{"formula": "LuPdAl", "sg": "P63/mmc", "xc": "r2SCAN", "E_form [eV per atom]": -0.82}
{"formula": "CsCrSe2", "sg": "#166", "xc": "r2SCAN+rVV10", "E_form [eV per atom]": -1.09}
{"formula": "Cr3VO6", "sg": "#2", "xc": "r2SCAN+U", "E_form [eV per atom]": -2.40}
{"formula": "Mn2Fe2O5", "sg": "Cmcm", "xc": "r2SCAN+U", "E_form [eV per atom]": -1.80}
{"formula": "chalcopyrite ZnSnN2", "xc": "r2SCAN", "E_form [eV per atom]": -0.08}
{"formula": "AcHfF7", "sg": "P21/m", "xc": "r2SCAN", "E_form [eV per atom]": -4.30}
{"formula": "RbZnAlF6", "sg": "#74", "xc": "r2SCAN", "E_form [eV per atom]": -3.31}
{"formula": "Pu3Si", "sg": "#221", "xc": "r2SCAN", "E_form [eV per atom]": -0.48}
{"formula": "Cs2RuO3", "sg": "P-62c", "xc": "r2SCAN", "E_form [eV per atom]": -1.42}
{"formula": "FePO4·H2O", "sg": "#15", "xc": "r2SCAN+U", "E_form [eV per atom]": -1.85}
{"formula": "Fe2GaO4", "sg": "#74", "xc": "r2SCAN+U", "E_form [eV per atom]": -1.81}
{"formula": "CuTiBr6", "sg": "P-1", "xc": "r2SCAN+rVV10", "E_form [eV per atom]": -0.92}
{"formula": "RbMnN2", "sg": "#227", "xc": "r2SCAN+rVV10", "E_form [eV per atom]": -0.40}
{"formula": "La2NbReN6", "sg": "#7", "xc": "r2SCAN+rVV10", "E_form [eV per atom]": -1.24}
{"formula": "Cu2CoSnSe4", "sg": "#121", "xc": "r2SCAN", "E_form [eV per atom]": -0.35}
{"formula": "Ni(NH3)2I2", "sg": "#12", "xc": "r2SCAN+rVV10", "E_form [eV per atom]": -0.46, "lab value": "Ni(NH3)2I2 (phase not stated): formation enthalpy = -350 kJ/mol (single crystal)"}
{"formula": "LaIr2B2", "sg": "#139", "xc": "r2SCAN", "E_form [eV per atom]": -0.76}
{"formula": "RaTiO3", "sg": "#20", "xc": "r2SCAN", "E_form [eV per atom]": -3.30}
{"formula": "KZn4Sb3O12", "sg": "#146", "xc": "PBE", "E_form [eV per atom]": -1.46}
{"formula": "CaMnO2", "sg": "#59", "xc": "PBEsol", "E_form [eV per atom]": -2.09}
{"formula": "Cs2KMnF6", "sg": "#139", "xc": "r2SCAN", "E_form [eV per atom]": -3.04}
{"formula": "ZrBe2H", "sg": "#187", "xc": "PBE", "E_form [eV per atom]": -0.29}
{"formula": "LiBeP", "sg": "#186", "xc": "r2SCAN", "E_form [eV per atom]": -0.62}
{"formula": "Sr2CoO3F", "sg": "#107", "xc": "r2SCAN+rVV10", "E_form [eV per atom]": -2.73}